First-principles data

an O vacancy with added 2 H near the interface of amorphous HfO2 on amorphous SiO2, 1.5 Å into the amorphous SiO2 from interface 1 / DFT-r2SCAN (remark: one site in one model; includes a wider rearrangement of the stack; the same calculation in HSE06 missed its lab check) / defect level (+2/0) above EV of a-HfO2: 2.42 eV
gas-phase silylation Ir(hfac)(CO)2 + Si2H6 → Ir(SiH3)(CO)2 + SiH3OC(CF3)(CHC(CF3)(O)), hfac: hexafluoroacetylacetonate / PW6B95-D3(BJ)//ωB97X-D3(BJ) (remark: not checked against measurements) / ΔrH(298 K): 77.6 kJ mol⁻¹
(111) twin boundary in MnP-type NiSi with interstitial fluorine, solute coverage of 0.88 nm⁻² / PBEsol + Landauer transport (remark: the same calculation in r2SCAN missed its lab check on pure metals' clean boundaries; may not be converged) / ΔRA relative to the clean boundary: 0.12 fΩ m² / specific resistance (resistance × area): 1.59 fΩ m² / ⟨R⟩, average electron reflection probability: 49.7 % / Landauer conductance per unit area: 0.3126 ×10¹⁵ S/m²
amorphous mixed oxide of indium, gallium and zinc in the atomic proportions 1:4:1, Ga atom (bonded to 4 O; 3.29 Å from the defect) at interstitial H (charge +1; as a hydroxyl; nearest metals Ga at 2.3 Å, Ga at 2.6 Å, In at 2.7 Å, Zn at 3.0 Å and Ga at 3.2 Å) / LAK on r2SCAN geometries (remark: such values missed their lab check; a learned potential made the glass) / C_Q(⁷¹Ga): -12.2 MHz
hydroxylated α-Al2O3(0001) surface with 15.3 bridging OH groups per nm², band of the wag of CH2 bonded to C and Ru (mixed with the bend of OH bonded to two Al; 2 modes per cell) at the reacting site after the step Ru(dmbd)(CO)3 → Ru(dmbd)(CO)2* + CO (dmbd = 2,3-dimethylbutadiene), A_cell = 1.4 nm² / r2SCAN+rVV10 (remark: such values missed their lab check in r2SCAN+rVV10; the product may have lower forms) / intensity-weighted mean harmonic frequency: 966 cm-1 / vibrational wavenumber in the harmonic approximation with hydrogen exchanged for deuterium: 738 cm-1
reaction Ti(CH3CH(CH3)O)4* → Ti(CH3CH(CH3)O)3(CH3C(CH3)O)* + H* on Si-terminated C54-TiSi2(111) precovered with 8.8 Si per nm², lateral cell area: 1.82 nm² / harmonic transition-state theory on optB88-vdW//rev-vdW-DF2 (remark: the same calculation in rev-vdW-DF2 missed its lab check on clean surfaces' barriers; the barrier may be too high, as the path starts above the reactants' lowest state; the search may have missed a lower arrangement of the layer; may be too fast, as any rise to the separated fragments isn't counted) / log10 k_fwd (s⁻¹) at 200 °C: -3.9 / log10 k_fwd (s⁻¹) at 300 °C: -0.9 / log10 k_fwd (s⁻¹) at 400 °C: 1.2 / common logarithm of the reaction probability per molecule striking the surface from the gas at 300 °C: -4.4
reaction Ir(CH2CHCHCH2)(Cp)* + O* → Ir(cyclo[CCHCHCHCH])(CH2CHCHCH2)* + OH* on Ir(111) precovered with 7.4 O per nm², lateral cell area: 1.61 nm² / harmonic transition-state theory on r2SCAN+rVV10//rev-vdW-DF2 (remark: the same calculation in rev-vdW-DF2 missed its lab check on clean surfaces' barriers; may be too fast, as any rise to the separated fragments isn't counted) / log10 of the site-normalized forward rate constant in s⁻¹ at unit coverages, 200 °C: 5.1 / log10 of the site-normalized forward rate constant in s⁻¹ at unit coverages, 300 °C: 6.5 / log10 of the site-normalized forward rate constant in s⁻¹ at unit coverages, 400 °C: 7.6
substitutional Mn on the Cu sublattice at the Al-terminated θ-CuAl2(001)/TiN(001) coincidence interface, lowest-energy site, one solute atom per 0.72 nm², 1:4 surface unit cell match, twist angle 0°, TiN strain 0.3% and 0.3% / DFT-r2SCAN (remark: an idealized interface, with no sites tried inside the TiN) / smallest Mn-Al spacing around the Mn solute: 2.44 Å / smallest Mn-Cu spacing around the Mn solute: 2.51 Å / smallest Mn-Ti spacing around the Mn solute: 3.33 Å / Mn solute charge from Bader analysis: -2.83 e / local magnetic moment of the Mn solute from Hirshfeld analysis: 2.19 Bohr magnetons / atomic volume of the Mn solute (Voronoi): 12.7 Å3
F on O's site in amorphous In-Ga oxide (In:Ga = 1:5), at an O site originally bonded to Ga at 1.85 Å, Ga at 1.85 Å, Ga at 1.89 Å, Fermi level at the conduction band minimum, against ½F2 and ½O2 / DFT-HSE06 (remark: a learned potential made the glass; not checked against measurements; one site in one model; includes a lasting rearrangement of the glass) / defect formation energy E^f[X^q] for q = +1: 0.06 eV
indium zinc oxide (amorphous, 1 In per 2 Zn), O atom (bonded to 2 In and 2 Zn; 3.73 Å from the defect) at an O vacancy holding two H (charge +2; as one H on metal and a hydroxyl; the missing O was bonded to 2 In and 2 Zn; nearest metals In at 2.1 Å, Zn at 2.1 Å, Zn at 2.4 Å, In at 2.8 Å and Zn at 3.0 Å) / HSE06 on r2SCAN geometries (remark: such values missed their lab check; a learned potential made the glass) / C_Q(¹⁷O): 2.64 MHz
GaN, Ca–Mn defect pair (CaGa–MnGa), total magnetization (μB): 3 for q = 0, 4 for q = -1 / HISS (remark: such barriers missed their lab check, and real ones can be far lower) / classical electron trapping barrier from configuration-coordinate potential energy curves, defect charge 0 before capture: 1.01 eV / Marcus-theory energy barrier to electron capture, initial charge 0: 1.41 eV / non-radiative hole-capture barrier by Marcus theory, starting from charge state -1: 0.14 eV
F adsorbed on clean Cu(100), coverage 15.8 nm⁻², removal of one surface atom as CuF(g), A = 1.01 nm² per surface cell / RPBE//r2SCAN+rVV10 (remark: not checked against measurements; a rebuilt layer, which a real surface needn't reach; an upper bound) / removal energy at the easiest site found, with any ligands taken from the surface: 1.70 eV